Simulation summary

Within r²SCAN, La2Ga2Ge in Cmcm is found to have a La 5d electron count per atom (filled states) of 2.1, an occupied La 5d band centre relative to EF of -1.76 eV, a La 4f electron count per atom (filled states) of 0.1, an occupied La 4f band centre relative to EF of -1.48 eV, a Ga 4s electron count per atom (filled states) of 1.0 and an occupied Ga 4s band centre relative to EF of -6.60 eV.

LaPd4CuZn2 in R-3m was studied in r²SCAN, where its La 5d electron count per atom (filled states) equals 2.1, its occupied La 5d band centre relative to EF equals -2.36 eV, its La 4f electron count per atom (filled states) equals 0.2, its occupied La 4f band centre relative to EF equals -2.16 eV, its Pd 4d electron count per atom (filled states) equals 9.5 and its occupied Pd 4d band centre relative to EF equals -3.19 eV.

Na2ReBr6 in R-3 was studied in r2SCAN+rVV10, where its Re 5d electron count per atom (filled states) equals 5.1, its Re 5d-band center vs. VBM (occupied states) equals -2.78 eV, its Br 4p electron count per atom (filled states) equals 5.4 and its Br 4p-band center vs. VBM (occupied states) equals -2.23 eV.

Within r²SCAN, Ni3InSn5 in C2/m is found to have a Ni 3d electron count per atom (filled states) of 8.9, an occupied Ni 3d band centre relative to EF of -2.48 eV, an In 5s electron count per atom (filled states) of 1.4, an occupied In 5s band centre relative to EF of -5.21 eV, an In 5p electron count per atom (filled states) of 1.9 and an occupied In 5p band centre relative to EF of -3.49 eV.

Cs3VO3Se in P21/m was studied in r2SCAN+rVV10, where its Se 4p electron count per atom (filled states) equals 5.1 and its Se 4p-band center vs. VBM (occupied states) equals -0.67 eV.

Within r²SCAN, In2Ga3Sn in C2/c is found to have a Ga 4p electron count per atom (filled states) of 1.9, an occupied Ga 4p band centre relative to EF of -3.88 eV, a Sn 5s electron count per atom (filled states) of 1.5, an occupied Sn 5s band centre relative to EF of -6.46 eV, a Sn 5p electron count per atom (filled states) of 2.2 and an occupied Sn 5p band centre relative to EF of -3.18 eV.

Na2CaEuF8 in I-4m2 was studied in r²SCAN, where its Eu 5d electron count per atom (filled states) equals 1.0, its Eu 5d-band center vs. VBM (occupied states) equals -2.46 eV, its Eu 4f electron count per atom (filled states) equals 5.9, its Eu 4f-band center vs. VBM (occupied states) equals -1.60 eV, its F 2p electron count per atom (filled states) equals 5.6 and its F 2p-band center vs. VBM (occupied states) equals -1.46 eV.

Eu3SbO7 in Cmcm was studied in r²SCAN, where its Sb 5p electron count per atom (filled states) equals 1.1, its Sb 5p-band center vs. VBM (occupied states) equals -5.20 eV, its O 2p electron count per atom (filled states) equals 4.9 and its O 2p-band center vs. VBM (occupied states) equals -2.79 eV.

Within r2SCAN+rVV10, Tl4Y3ScS8 in R-3m is found to have a Tl 6s electron count per atom (filled states) of 1.9, a Tl 6s-band center vs. VBM (occupied states) of -4.71 eV, a Tl 6p electron count per atom (filled states) of 0.9, an Y 4d electron count per atom (filled states) of 1.8, a Sc 3d electron count per atom (filled states) of 1.5 and a S 3p electron count per atom (filled states) of 4.7.

K2CaCuCl5 in Cmc21 was studied in r2SCAN+rVV10, where its K 3p electron count per atom (filled states) equals 6.0, its K 3p-band center vs. VBM (occupied states) equals -13.56 eV, its Cu 3d electron count per atom (filled states) equals 9.8, its Cu 3d-band center vs. VBM (occupied states) equals -0.80 eV, its Cl 3p electron count per atom (filled states) equals 5.7 and its Cl 3p-band center vs. VBM (occupied states) equals -3.88 eV.

Na8Bi2Te in Immm was studied in r2SCAN+rVV10, where its Bi 6s electron count per atom (filled states) equals 1.8, its Bi 6s-band center vs. VBM (occupied states) equals -9.68 eV, its Bi 6p electron count per atom (filled states) equals 4.7, its Bi 6p-band center vs. VBM (occupied states) equals -1.04 eV, its Te 5s electron count per atom (filled states) equals 1.8 and its Te 5s-band center vs. VBM (occupied states) equals -10.91 eV.

Within r²SCAN, RbHPO3F in P21/c is found to have an O 2p electron count per atom (filled states) of 5.0, an O 2p-band center vs. VBM (occupied states) of -2.19 eV, a F 2p electron count per atom (filled states) of 5.6 and a F 2p-band center vs. VBM (occupied states) of -4.84 eV.

Within r²SCAN, BaYCu2O5 in P4/mmm is found to have an O 2p electron count per atom (filled states) of 5.1 and an occupied O 2p band centre relative to EF of -3.02 eV.

Sn3O2F2 in Pnma was studied in r2SCAN+rVV10, where its F 2p electron count per atom (filled states) equals 5.6 and its F 2p-band center vs. VBM (occupied states) equals -4.31 eV.

BaPd2Au3 in P6/mmm was studied in r²SCAN, where its Ba 5p electron count per atom (filled states) equals 6.0, its occupied Ba 5p band centre relative to EF equals -13.37 eV, its Pd 4d electron count per atom (filled states) equals 9.6, its occupied Pd 4d band centre relative to EF equals -2.15 eV, its Au 5d electron count per atom (filled states) equals 9.7 and its occupied Au 5d band centre relative to EF equals -4.37 eV.

Pt3Au5 in P2/m was studied in r²SCAN, where its Pt 5d electron count per atom (filled states) equals 9.1, its occupied Pt 5d band centre relative to EF equals -2.64 eV, its Au 5d electron count per atom (filled states) equals 9.7 and its occupied Au 5d band centre relative to EF equals -4.21 eV.

Within r²SCAN, VMnCAs in P-3m1 is found to have a V 3d electron count per atom (filled states) of 3.9, an occupied V 3d band centre relative to EF of -2.78 eV, a Mn 3d electron count per atom (filled states) of 5.6, an occupied Mn 3d band centre relative to EF of -3.08 eV, a C 2p electron count per atom (filled states) of 3.4 and an occupied C 2p band centre relative to EF of -4.44 eV.

Sc6Ge2AsS3 in C2/m was studied in r²SCAN, where its As 4s electron count per atom (filled states) equals 1.6, its occupied As 4s band centre relative to EF equals -11.41 eV, its As 4p electron count per atom (filled states) equals 4.1, its occupied As 4p band centre relative to EF equals -3.19 eV, its S 3p electron count per atom (filled states) equals 4.8 and its occupied S 3p band centre relative to EF equals -5.00 eV.

Within r2SCAN+U, CeYbAl2O6 in Imm2 is found to have a Ce 5d electron count per atom (filled states) of 1.3, an occupied Ce 5d band centre relative to EF of -4.69 eV, a Ce 4f electron count per atom (filled states) of 1.1, an occupied Ce 4f band centre relative to EF of -0.88 eV, an Yb 5d electron count per atom (filled states) of 1.0 and an occupied Yb 5d band centre relative to EF of -4.54 eV.

Within r²SCAN, Y11In6Ge4 in I4/mmm is found to have a Ge 4s electron count per atom (filled states) of 1.4, an occupied Ge 4s band centre relative to EF of -8.16 eV, a Ge 4p electron count per atom (filled states) of 3.2 and an occupied Ge 4p band centre relative to EF of -1.91 eV.

Within r²SCAN, Ba4HfTi3O12 in I4mm is found to have a Ba 5p electron count per atom (filled states) of 5.9, a Ba 5p-band center vs. VBM (occupied states) of -10.29 eV, a Hf 5d electron count per atom (filled states) of 1.8, a Hf 5d-band center vs. VBM (occupied states) of -3.13 eV, a Ti 3d electron count per atom (filled states) of 2.0 and a Ti 3d-band center vs. VBM (occupied states) of -2.94 eV.

Within r²SCAN, Ca3Ni2Ga3 in Cmcm is found to have a Ni 3d electron count per atom (filled states) of 9.0, an occupied Ni 3d band centre relative to EF of -1.75 eV, a Ga 4s electron count per atom (filled states) of 1.5, an occupied Ga 4s band centre relative to EF of -6.18 eV, a Ga 4p electron count per atom (filled states) of 2.8 and an occupied Ga 4p band centre relative to EF of -2.08 eV.

LaIrPdAs2 in P4/nmm was studied in r²SCAN, where its Pd 4d electron count per atom (filled states) equals 9.3, its occupied Pd 4d band centre relative to EF equals -3.08 eV, its As 4s electron count per atom (filled states) equals 1.5, its occupied As 4s band centre relative to EF equals -11.81 eV, its As 4p electron count per atom (filled states) equals 3.5 and its occupied As 4p band centre relative to EF equals -4.14 eV.

Within r²SCAN, CaCuSF in P4/nmm is found to have a Cu 3d electron count per atom (filled states) of 9.8, a Cu 3d-band center vs. VBM (occupied states) of -2.07 eV, a S 3p electron count per atom (filled states) of 5.2, a S 3p-band center vs. VBM (occupied states) of -3.81 eV, a F 2p electron count per atom (filled states) of 5.8 and a F 2p-band center vs. VBM (occupied states) of -6.21 eV.